First-principles data

[MACE-MPA-0+D3(BJ) (machine-learned potential)] SrSi2 in P4132, Ge substituting for Si, 1 in 16: energy of substitution = -0.01 eV
[GGA-PBE] SnSi₂Ge₃ in #156, Al atom occupying a Sn lattice site (AlSn), 1 in 4 (remark: doubtful): energy of substitution = -0.34 eV
[DFT-LDA] PbSn₃In₄ in #121, Bi atom occupying a Pb lattice site (BiPb), 1 in 4 (remark: doubtful: it includes the strain energy of another functional's geometry): energy of substitution = -0.19 eV
[GGA-PBEsol] Cu₂SrSb₂ in #67, Si atom occupying a Sb lattice site (SiSb) (5-fold site), 1 in 12: energy of substitution = 0.33 eV
[GGA-PBEsol] K₂PdCl₄ (potassium chloropalladite) in #123, Sb atom occupying a Pd lattice site (SbPd), 1 in 4: energy of substitution = 0.22 eV
[r2SCAN+rVV10] MoO3-II in P21/m, N substituting for O (site 2 of 3), 1 in 24: energy of substitution = 4.53 eV
[GGA-PBEsol] GeSb2Te4, Ga substituting for Ge in a sheet, 1 in 4 (remark: doubtful): energy of substitution = 0.06 eV
[PET-MAD-S 1.6 (machine-learned potential)] GeSi₂N₄ in #74, Bi atom occupying a Ge lattice site (BiGe), 1 in 4: energy of substitution = 5.87 eV
[GGA-PBEsol] zinc-blende carborundum, Bi atom occupying a Si lattice site (BiSi), 1 in 27 (remark: doubtful: it includes the strain energy of another functional's geometry): energy of substitution = 5.75 eV
[GGA-PBE] InSc₂YN₄ in #119, Zr atom occupying a Sc lattice site (ZrSc) (site 1 of 2), 1 in 8: energy of substitution = 0.31 eV
[GGA-PBEsol] VMgLiO₄ in #63, Zn atom occupying a Li lattice site (Zn_Li), 1 in 4: energy of substitution = 2.89 eV
[GGA-PBE] CoFeLa₂Si₂ in #115, Pt atom occupying a Co lattice site (PtCo), 1 in 4: energy of substitution = -0.93 eV